{"formula": "ordered GaTe₀.₅Se₀.₅", "sg": "P-6m2, No. 187", "case": "+1.6% uniaxial strain along [1-100]", "xc": "SevenNet-0+D3(BJ) (machine-learned potential)", "E(ε) − E(0) [meV/atom]": 1.034, "σ (uniaxial, tension positive) [GPa]": 0.769}